{"formula": "WC-type NbN", "case": "at 1.5 GPa", "xc": "rSCAN", "remark": "doubtful: it includes the strain energy of another functional's geometry", "enthalpy relative to the P63/mmc phase [meV atom⁻¹]": -231.9}
{"formula": "hcp Mn", "sg": "No. 194", "case": "10 GPa, hcp starting geometry", "xc": "CHGNet 0.3.0 (machine-learned potential)", "enthalpy relative to the P63/mmc phase [meV atom⁻¹]": -3.83}